HISS run on ordered Cd0.8Zn0.2Se0.4Te0.6 [C2, monoclinic] finished: theoretical largest energy gap near the Fermi level = 1.731 eV, theoretical energy gap between occupied and unoccupied states = 1.731 eV